Task: estimate the rigid-ion Morse (force field) result for ZrGe₃O₈ [P2/m, no. 10].
Answer: mean atomic volume 10 Å3/atom

Task: estimate the vdW-DF-C09 result for PbSiAs₂ [R3m, no. 160].
Answer: average DOS within approximately ±0.2 eV of the Fermi level 0.152 states/eV per atom and average Fermi velocity 3.739 10⁵ m/s

Task: estimate the DFT (PBEsol) result for Zn7SSe6 [Imm2].
Answer: lattice parameter along the a axis 3.960 Å, b 27.72 Å, c 5.593 Å, crystallographic density Dx 5.212 g/cc, average nearest-neighbor distance 2.407 Å and shortest S–neighbor distance in the first coordination shell 2.332 Å

Q: What does DFT (PBE) give for Dy₂FeCo₂Ga₉ [Cmcm, no. 63]?
A: The mean atomic volume is 16 Å3/atom.

Q: What does r2SCAN+D3(BJ) give for Cd₂ZnCl₆ [P-3m1, no. 164] (+4.5% uniaxial strain along [11-20])?
A: The mean atomic volume is 24 Å3/atom.

Q: What does RPBE give for NaAuZnO2 [I4mm] (at 7.5 GPa)?
A: The average DOS within approximately ±0.2 eV of the Fermi level is 0.142 states/eV per atom.

Q: What does optB88-vdW give for TaNb3S8 [P-6m2]?
A: The mean atomic volume is 20 Å3/atom.

Task: estimate the DFT (PBE) result for Cr₃MnSe₄ [P2/m, no. 10].
Answer: average DOS within approximately ±0.2 eV of the Fermi level 0.748 states/eV per atom, spin polarization P close to the Fermi level -17.17 % and maximum local spin moment 3.593 μB

Task: estimate the DFT (PBEsol) result for κ-Fe3AlC [Pm-3m].
Answer: crystallographic density Dx 6.814 g/cc

Task: estimate the DFT (PBEsol) result for Mn₂ZnAl [P4/mmm, no. 123].
Answer: average DOS within approximately ±0.2 eV of the Fermi level 0.698 states/eV per atom, average Fermi velocity 3.709 10⁵ m/s, spin polarization P close to the Fermi level -47.57 % and maximum local spin moment 2.522 μB

Task: estimate the DFT (PBE) result for ordered Sr₀.₅Ca₀.₅SnO₃ [P4/mmm, no. 123].
Answer: ΔHf -2.1 eV/atom

Task: estimate the PBE+D3(BJ) result for GeSSe [P63mc].
Answer: bulk modulus K 39 GPa

Task: estimate the r2SCAN meta-GGA result for CaMn₂Sb₂ [P-3m1, no. 164] (-2.4% biaxial strain in the (0001) plane).
Answer: calculated lowest direct band-gap energy E_dir 1.033 eV

Q: What does MACE-MPA-0 (machine-learned potential) give for Sn₂Ge₇C₃ [P3m1, no. 156]?
A: The ΔHf is 0.5 eV/atom.

Task: estimate the GFN1-xTB (tight binding) result for Pb₃Se₂Te [Immm, no. 71] (-0.8% uniaxial strain along [010]).
Answer: E_strain 1.703 meV/atom and σ (uniaxial, tension positive) -2.495 GPa

Task: estimate the DFT (PBE) result for Li₂RhGa [F-43m, no. 216] (+3% biaxial strain in the (001) plane).
Answer: average DOS within approximately ±0.2 eV of the Fermi level 0.334 states/eV per atom and average Fermi velocity 7.520 10⁵ m/s